PET-OMAD-S (machine-learned potential) run on RuPt7 in Fm-3m finished: volume per atom = 14.8 Å^3/atom
PET-OMAD-S (machine-learned potential) run on YAgAs in P63/mmc (remark: without LO-TO splitting) finished: highest phonon wavenumber at q = 0 (without LO–TO splitting) = 221 cm^-1
MACE-MPA-0 (machine-learned potential) run on CaZr2Pt3 in P4/mmm finished: volume per atom = 20.3 Å^3/atom
HSEsol run on Nb2Ti3Mn in R-3m finished: volume per atom = 15.6 Å^3/atom